r2SCAN+rVV10 run on (01-18)-oriented rhombohedral Bi2Po2Te surface (space group R3m, #160) finished: surface energy γ = 0.37 J/m2
r2SCAN+rVV10 run on Si2TeO7 (space group R-3), no spin finished: volume = 13.4 Å³ per atom